Computed values

Q: What does GGA-PBEsol give for ZnSiO$_3$ (space group Amm2)?
A: The calculated minimum direct energy gap is 2.910 eV.

Task: estimate the B3LYP result for Bi$_4$As$_2$Se$_3$ (space group P$\bar{3}$m1) (-2% uniaxial strain parallel to [1$\bar{1}$00]).
Answer: calculated minimum direct energy gap 1.209 eV

Task: estimate the r2SCAN-L result for CaZnO$_2$ (space group P$\bar{4}$m2).
Answer: calculated minimum direct energy gap 2.003 eV

Task: estimate the HSE result for LaPdAsF (space group P4/nmm).
Answer: ΔE$_f$ -2.17 eV/atom